Simulation summary

We ran r2SCAN+rVV10 on a film of Pm-3m praseodymium hexaboride (111) on Pnma germanium selenide (100) and found that its shortest interatomic distance across the interface is 2.30 Å and its interface dipole potential step ΔV is -0.244 eV. We ran r2SCAN+rVV10 on a film of Pnnm platinum digermanide (110) on P4/nmm lanthanum copper oxysulfide (001) and found that its shortest interatomic distance across the interface is 2.32 Å and its interface dipole potential step ΔV is 0.0270 eV.